Simulation summary

AM05 gives trigonal BaMg₂P₂ (space group #164) (+2.4% biaxial (101̄0) strain at constant perpendicular cell length) a total energy per atom referenced to zero strain of 11.19 meV/atom and an average in-plane stress (tensile positive) of 2.820 GPa.

PET-OMAD-S (machine-learned potential) gives rhombohedral CuIn (space group #166) a formation energy per atom of 0.15 eV atom⁻¹.

DFT-r2SCAN gives monoclinic Ge₂Sc₂S₂Te₃ (space group #8) a conduction-band effective mass of 0.60 m_e.

DFT-PBEsol predicts that trigonal KMgNiO₆I (space group #149) (under biaxial strain of +1.2% in the (0001) plane) has a total magnetic moment per atom of 0.20 μB per atom.

In experiments on TiO2 (rutile, P42/mnm), the density is 4.1 g/cm³ (powder). DFT-PBEsol gives TiO2 (space group P3121) a cell length a of 5.712 angstrom, a unit cell dimension c of 6.273 angstrom, a density of 2.244 g/cc and an average nearest-neighbor distance ⟨dNN⟩ of 1.808 angstrom.

DFT (LDA) gives tetragonal ScGaAl₂As₄ (space group #139) (remark: doubtful: it includes the strain energy of another functional's geometry) a formation energy per atom of -0.40 eV atom⁻¹.

Measurements on TaFe2 (P63/mmc) find a formation enthalpy of -13.8 kcal/mol (298 K). revPBE predicts that cubic TaFe₂ (space group #227) (remark: doubtful) has a formation energy per atom of -0.20 eV atom⁻¹.

MACE-MPA-0 (machine-learned potential) predicts that Pt6ZnAl (space group P4/mmm) has an average volume per atom of 15.1 Å³/atom.

DFT-PBE gives HfTiMn3Fe (space group P63/mmc) a total magnetic moment per atom of 0.00 μB per atom.

DFT (LDA) gives CdZnO2 (space group P3m1) (+0.75% biaxial strain in the (0001) plane) a total energy per atom referenced to zero strain of 0.633 meV/atom and an average in-plane stress (tensile positive) of 1.117 GPa.

PET-MAD-S 1.6 (machine-learned potential) gives monoclinic MgInSe₂I (space group #10) a formation energy per atom of -0.81 eV atom⁻¹.

PET-MAD-S 1.6 (machine-learned potential) gives monoclinic Ta₅NbN₃ (space group #8) (under biaxial strain of -1% in the (001) plane) an average volume per atom of 13.3 Å³/atom.

DFT-PBEsol predicts that cubic Cs₂CdPbH₆ (space group #225) has a computed band gap of 0.00 eV.

DFT-PBEsol gives tetragonal ordered W₀.₅Mo₀.₅O₃ (space group #90) a conduction-band effective mass of 0.20 m_e.

LDA (VWN) predicts that cubic AgCu₂Ti (space group #216) has a computed band gap of 0.00 eV.

MACE-MPA-0 (machine-learned potential) predicts that triclinic SnSiGeO₆ (space group #1) (under biaxial strain of +2.4% in the (010) plane) has a total energy per atom referenced to zero strain of 3.271 meV/atom and an average in-plane stress (tensile positive) of 1.411 GPa.